formula; symmetry; system; theory; WF [eV]
La3ZrPd12; P4/mmm; (112) surface; r2SCAN meta-GGA; 3.47